DFT results

OsCs2O2F4(010) slab in C2/m, no. 12, film thickness 9.5 Å by DFT (r2SCAN) -> γ_surf 0.35 J/m²
HfGe(010) slab in Cmcm, no. 63, film thickness 10.0 Å by DFT (PBEsol) -> γ_surf 1.60 J/m²
alpha-dimagnesium tricarbide(001) slab, film thickness 5.6 Å by SCAN (remark: doubtful: it includes the strain energy of another functional's geometry) -> γ_surf 1.19 J/m²
Co3Cr(0001) slab in P6_3/mmc, no. 194, film thickness 7.8 Å by TM (remark: doubtful: it includes the strain energy of another functional's geometry) -> γ_surf 3.02 J/m²
NiPdCo4(11-20) slab in P-6m2, no. 187, film thickness 6.3 Å by PET-OMat-S (machine-learned potential) -> γ_surf 2.15 J/m²
CdSnO3 in Pnma, (001) surface, 11.0 Å film by r²SCAN+rVV10 -> γ_surf 1.60 J/m²
TaHf2Si2(100) slab in P4/mbm, no. 127, film thickness 10.2 Å by hybrid DFT (HSE06) (remark: doubtful: it includes the strain energy of another functional's geometry) -> γ_surf 2.87 J/m²
Y5PtSe4 in I4/mmm, (100) surface, 4.0 Å film by r²SCAN+D3(BJ) (remark: doubtful: it includes the strain energy of another functional's geometry) -> γ_surf 1.23 J/m²